Computed values

Compound & Space group & System & Method & Result & expt. \\
\hline
vacancy-ordered double perovskite Rb2SnBr6 & Fm-3m & - & DFT-r2SCAN & lattice constant a 10.75 Å; density 4.109 g/cm³; mean distance to the nearest neighbour 2.884 Å; shortest distance from Br to its first shell of neighbours 2.622 Å; longest distance from Br to its first shell of neighbours 2.622 Å & a = 10.6 Å (J1_1 (K2PtCl6 type), diffraction) \\
In3GaSe3S & Cm & at 2 GPa & r²SCAN+D3(BJ) & lattice constant a 16.16 Å; lattice constant b 3.864 Å; lattice constant c 6.703 Å; density 5.470 g/cm³; mean distance to the nearest neighbour 2.509 Å; shortest distance from Ga to its first shell of neighbours 2.436 Å & - \\